Computed values

a free-standing (100) film of 6 cation layers cut from polar orthorhombic (Pca21) HfO2, polar axis c, 1×2 cell, bare, doped with 1 Ca for Hf and 1 O vacancy per 51 Å² cell, dopants in the middle layers | r2SCAN+rVV10 (remark: not checked against measurements; the doped film is only metastable) | effective coordination number averaged over Ca sites: 5.7 | average Ca bond length: 2.268 Å | mean Bader charge qB of calcium: 1.57 e | min. V_O–Ca spacing: 1.99 Å | mean bond-vector change far from the dopant atoms: 0.15 Å